Calculated properties

Crystal	Space group	Case	Functional	Remark	Result	measured
Mg4Ga2O7	P63/mmc	at 16 GPa	PBEsol	doubtful	m$_h$* (harmonic average over directions) 2.515 m₀	-
cubic strontium stannate	-	-	LAK	doubtful	m$_h$* (harmonic average over directions) 1.060 m₀	-
GeSn2N4	P21/m	-	LDA	doubtful	m$_h$* (harmonic average over directions) 3.917 m₀	-
TiHfSn$_2$O$_6$	Amm2	-	PBEsol+U	-	m$_h$* (harmonic average over directions) 0.499 m₀	-
Al3As2Sb	P3m1	-	LDA	-	m$_h$* (harmonic average over directions) 0.213 m₀	-
Ga$_2$B$_3$N$_3$As$_2$	Cm	-	GLLB-SC	-	m$_h$* (harmonic average over directions) 0.280 m₀	-
orthorhombic magnesium silicon nitride	Pna2$_1$	+1.6% biaxial strain in the (001) plane, other dimensions held	PBEsol+D3	-	m$_h$* (harmonic average over directions) 1.374 m₀	-
tin(II) sulfide	Cmcm	on the lattice of SnSe	LDA	-	m$_h$* (harmonic average over directions) 0.166 m₀	unstrained SnS (orthorhombic, Pnma): hole mass 0.95 m_e (density-of-states)
SnTiCaPbO$_6$	F$\bar{4}$3m	-	PBEsol	doubtful	m$_h$* (harmonic average over directions) 1.310 m₀	-
CdF2	-	sheet	LDA	doubtful	m$_h$* (harmonic average over directions) 1.655 m₀	-
ordered Sc$_{0.5}$Al$_{0.5}$N	C2/m	+1.6% biaxial strain in the (010) plane, other dimensions held	PBE	-	m$_h$* (harmonic average over directions) 0.415 m₀; energy relative to the unstrained structure 7.770 meV atom⁻¹; avg. in-plane stress (+ = tension) 7.728 GPa	-
Ga$_2$InBN$_4$	P3m1	-	rev-vdW-DF2	-	m$_h$* (harmonic average over directions) 0.463 m₀	-
TiCs$_4$GeCl$_{12}$	R$\bar{3}$m	-	LDA	doubtful	m$_h$* (harmonic average over directions) 1.893 m₀	-
TiHfMn$_2$O$_6$	R3	-	PBE+U	doubtful	m$_h$* (harmonic average over directions) 2.821 m₀	-
ZnSnSi$_2$O$_6$	C2/c	+2.25% biaxial strain in the (100) plane	rSCAN	doubtful	m$_h$* (harmonic average over directions) 5.351 m₀	-
wurtzite CdSe	P63mc	-	rVV10	doubtful: the gap is so narrow that the bands may be inverted	m$_h$* (harmonic average over directions) 0.084 m₀	hole mass 0.6 m_e (density-of-states)